Task: estimate the GGA-PBEsol result for Ta2Al3 (space group Cmcm).
Answer: volume 16.1 Å³/atom